Computed values

At the optB88-vdW//r2SCAN+rVV10 level, the reaction LaCp3 → C15H14La* + H* (by C-H scission; LaCp3 = tris(cyclopentadienyl)lanthanum) at a full inhibitor layer of aniline (bound by aniline → C6H6N* + ½ H2; 2.7 per nm²) on clean (110) surface of tungsten (1.48 nm² cell) (remark: not checked against measurements; the inhibitors move aside, over an unknown barrier) shows a reaction energy (from the separated reactants to the adsorbed products) of -0.50 eV. According to ωB97M-V//r2SCAN+rVV10, the reaction Mo(CO)3(cht·H)* + H2 → MoH(CO)3(cht·H)* + H* (with that H on an atom that held the fragment) on methylated amorphous SiO2 (a model of SiOCH), with 2.8 Si-CH3 and 1.4 OH per nm², carrying the product of O-H* + Mo(cht)(CO)3 → O-Mo(CO)3(cht·H)* (1.45 nm² cell) (remark: not checked against measurements; a product has no bond to the surface, and might desorb; one patch of a glass that a learned potential made; other bonds change too; the precursor's own reaction is doubtful; the slab may have a lower form) has a reaction energy (from the separated reactants to the adsorbed products) of 0.23 eV. According to rev-vdW-DF2//r2SCAN+rVV10, the reaction [C5H14NSi]* + Cu(hfac)2 → hfac* + [C5H14NSi]Cu(hfac)* (Cu(hfac)2 = bis(hexafluoroacetylacetonato)copper) at a full inhibitor layer of (dimethylamino)trimethylsilane (bound by SiMe3(NMe2) → SiC5H14N* + ½ H2; 1.9 per nm²) on clean (0001) surface of ruthenium (1.57 nm² cell) (remark: not checked against measurements) has a reaction energy (from the separated reactants to the adsorbed products) of -1.31 eV. According to optB88-vdW//r2SCAN+rVV10, the reaction Ru(C5H5)(CO)2* + H2 → RuH(C5H5)(CO)2* + H* (with that H on an atom that held the fragment) on amorphous TiO2 at an OH density of 4.1 nm⁻², with the O-Ru(C5H5)(CO)2* product of RuCpEt(CO)2 + O-H* → O-Ru(C5H5)(CO)2* + C2H6 (1.46 nm² cell) (remark: not checked against measurements; a product has no bond to the surface, and might desorb; one patch of a glass that a learned potential made; other bonds change too) has a reaction energy (from the separated reactants to the adsorbed products) of -0.43 eV. At the r2SCAN+rVV10 level, the reaction Hf(OtBu)4 → Hf(OtBu)3* + OtBu* (Hf(OtBu)4 = tetrakis(tert-butoxo)hafnium) on a-Al2O3 surface covered with fluorine at 7.2 atoms/nm² (2.22 nm² cell) (remark: not checked against measurements; one patch of a glass that a learned potential made; the slab has a lower form) shows a reaction energy (from the separated reactants to the adsorbed products) of -4.00 eV. According to rev-vdW-DF2//r2SCAN+rVV10, the reaction HfCp(NMe2)3 → Hf(NMe2)3* + C5H5* (HfCp(NMe2)3 = (cyclopentadienyl)tris(dimethylamido)hafnium) on (110)-oriented Mo with a (2×1) superstructure of O in threefold hollows (one O per two surface Mo atoms) (1.12 nm² cell) (remark: not checked against measurements) has a reaction energy (from the separated reactants to the adsorbed products, with the surface annealed) of -1.93 eV. At the rev-vdW-DF2//r2SCAN+rVV10 level, the reaction [C4H9S]* + MoCl5 → Cl* + [C4H9S]MoCl4 at a full inhibitor layer of butanethiol (bound by BuSH + NH2* → C4H9S* + NH3; 3.4 per nm²), less one molecule per cell, on Si(100)-2×1 fully covered by H–Si–Si–NH2 dimers with the same orientation along the row (1.18 nm² cell) (remark: not checked against measurements) shows a reaction energy (from the separated reactants to the adsorbed products) of -1.29 eV and a reaction energy (from the separated reactants to the separated products) of -0.35 eV. According to r2SCAN+rVV10, the reaction OH* + BuSH → SBu* + H2O (BuSH = butanethiol) on hydroxylated monoclinic HfO2(-111), with 2.3 terminal OH and 2.3 bridging OH per nm² (1.31 nm² cell) (remark: not checked against measurements) has a reaction energy (from the separated reactants to the adsorbed products) of -1.17 eV, a reaction energy (from the separated reactants to the separated products) of -0.05 eV and a desorption energy of the gaseous product of 1.11 eV. At the rev-vdW-DF2//r2SCAN+rVV10 level, the reaction [C2H5S]* + Mo(CO)6 → [C2H5S]Mo(CO)5* + CO at a full inhibitor layer of diethyl sulfide (bound by Et2S → C2H5S* + C2H5*; 2.2 per nm²), less one molecule per cell, on clean TiN(100) surface (1.78 nm² cell) (remark: not checked against measurements) shows a reaction energy (from the separated reactants to the adsorbed products) of -0.35 eV and a reaction energy (from the separated reactants to the separated products) of -0.36 eV. According to optB88-vdW//r2SCAN+rVV10, the reaction O-H* + MoCl5 → O-MoCl4* + HCl at a full inhibitor layer of acetic acid (bound by AcOH + OH* → C2H3O2* + H2O; 3.4 per nm²) on amorphous WO3 with 4.1 OH per nm² (a model of tungsten's native oxide) (1.46 nm² cell) (remark: not checked against measurements; a product has no bond to the surface, and might desorb; a surface atom is drawn up, over an unknown barrier; may be too low, as electrons probably enter the slab's coarsely sampled conduction band; one patch of a glass that a learned potential made) has a reaction energy (from the separated reactants to the adsorbed products) of -1.01 eV and a reaction energy (from the separated reactants to the separated products) of -0.61 eV. According to optB88-vdW//r2SCAN+rVV10, the reaction [C6H5O]* + HfCl4 → Cl* + [C6H5O]HfCl3 at a full inhibitor layer of phenol (bound by phenol → C6H5O* + ½ H2; 4.7 per nm²), less one molecule per cell, on bare Cu(111) (1.48 nm² cell) (remark: not checked against measurements) has a reaction energy (from the separated reactants to the separated products) of -0.37 eV. According to RPBE//r2SCAN+rVV10, the reaction RuCpEt(CO)2 → Ru(C5H5)(CO)2* + Et* (RuCpEt(CO)2 = dicarbonyl(cyclopentadienyl)(ethyl)ruthenium) on bare Co(0001) (0.84 nm² cell) (remark: not checked against measurements; a structure isn't fully relaxed) has a reaction energy (from the separated reactants to the adsorbed products, with the surface annealed) of -0.31 eV.